trigonal Ge3N4 (P31c), neutral Vac_N (site 2 of 4), 28-atom cell, Ge-rich by r2SCAN → energy of formation 2.93 eV
GaAl3N2As2 (R3m), neutral Al-on-Ga antisite, 32-atom cell, from the pure elements by MACE-MPA-0 (machine-learned potential) → energy of formation -0.79 eV